Computed values

L12 AuPd3; r2SCAN; mean Bader charge (Pd) 0.05 e; mean Bader charge (Au) -0.16 e
fluorite-type Sn2Pt; r2SCAN; absorption of a small sphere in water (400 to 700 nm) 12 μm²/μm³; absorption of a small sphere in water (700 to 1350 nm) 6.0 μm²/μm³
NbMnS4 (C2/m); r²SCAN+rVV10; site moments (Mn) 3.41 μB; site moments (Nb) 0.23 μB
Bi2MnCa (P4/nmm); r²SCAN+rVV10; absorption of a small sphere in water (400 to 700 nm) 15 μm²/μm³; absorption of a small sphere in water (700 to 1350 nm) 8.7 μm²/μm³
Rh2ZnGe (Fm-3m); r2SCAN; bulk modulus 208 GPa
PuUCsO6 (Imma); r2SCAN; site moments (Pu) 2.74 μB
AlCo28 (I-43m); r2SCAN; states at the Fermi level 0.62 per eV per atom
La5Li5Si4N12 (P-4b2); r2SCAN; mean Bader charge (Li) 0.87 e; mean Bader charge (La) 1.90 e; mean Bader charge (Si) 3.13 e; mean Bader charge (N) -2.20 e